With DFT-LDA, we obtain for a thin (001)-oriented layer of intermetallic LaCuIn₂ (thickness t ≈ 11 Å (ordered-cell indices)) a vacuum work function of 4.19 eV. With DD-RSH-CAM, we obtain for a neutral lithium-site vacancy (site 2 of 3) in Li₃VOF₅ (P1, triclinic) (30-atom simulation cell) a theoretical HOMO-LUMO gap of 5.473 eV, a M_tot per cell of 2 μB and a largest single-site spin moment (m_max) of 0.861 μB. Calculations on the (110) surface of half-Heusler ScNiBi (F-43m) (4.4 Å film) with HSE yield a VBM depth below vacuum of 3.98 eV. With HSEsol, we obtain for a (112̄0)-oriented surface of intermetallic TiTa₆Nb₂ (P3̄m1, trigonal) (6.9 Å thick) a theoretical Eg of 0.00 eV. Calculations on a neutral vanadium-on-niobium antisite in intermetallic NbVMo₂ (Fm3̄m, cubic) (32-atom simulation cell) with r²SCAN yield a D(E) averaged from about 0.4 eV below to about 0.4 eV above EF of 0.752 states/eV per atom. Calculations on the (010) surface of TlCuTiTe3 (P21/m) (7.8 Å film) with HSEsol (remark: doubtful: this k-mesh is coarse for a metal) yield a VBM depth below vacuum of 5.35 eV. Calculations on Hf₆CN₅ (Cmmm, orthorhombic) with TASK yield a D(E) averaged from about 0.4 eV below to about 0.4 eV above EF of 0.240 states/eV per atom. With GGA-PBEsol, we obtain for Ti substituting for Zr (8-fold site) in Zr5MnSb3 (P63/mcm) (1 in 20) (remark: doubtful: the cells may be in different spin or electronic states, so their differences needn't come from the stated change) a spin polarization near the Fermi level of -0.03 %, a M_tot per cell of 3.928 μB and a largest single-site spin moment (m_max) of 2.661 μB. Calculations on Ta substituting for Nb in Ba4CaNb3O12 (Im-3m) (1 in 6) with GGA-PBEsol yield a D(E) averaged from about 0.4 eV below to about 0.4 eV above EF of 0.251 states/eV per atom. With r2SCAN+SOC, we obtain for Nb₅Ge₂Sb (Fmmm, orthorhombic) a D(E) averaged from about 0.4 eV below to about 0.4 eV above EF of 0.534 states/eV per atom. Calculations on the calcium magnesium aluminum nitride CaMg₂Al₂N₄ (Cm, monoclinic) with HSE yield a theoretical largest energy gap near the Fermi level of 3.406 eV and a theoretical HOMO-LUMO gap of 3.406 eV. Calculations on the (110) surface of Sc4Ru3Si (P4/mmm) (9.1 Å film) with optB88-vdW yield a D(E) averaged from about 0.2 eV below to about 0.2 eV above EF of 0.815 states/eV per atom. With r2SCAN+rVV10, we obtain for Pb₃Sn₂SeTe₄ (I4/mmm, tetragonal) an atomic volume of 32.2 A^3/atom. Calculations on Au₂GeBi₂ (P1̄, triclinic) with DFT-LDA yield a D(E) averaged from about 0.2 eV below to about 0.2 eV above EF of 0.415 states/eV per atom. Calculations on neutral interstitial tellurium in Ag₂Te₃Mo₃O₁₆ (C2, monoclinic) (24-atom supercell, referenced to the pure elements) with HSE (remark: doubtful: it includes the strain energy of another functional's geometry) yield a ΔEf of 3.57 eV. Calculations on a magnesium atom occupying a manganese lattice site in manganese palladium sulfide MnPd₅S (P4/mmm, tetragonal) (1 of 4 replaced) with r²SCAN yield a substitution energy of -0.62 eV.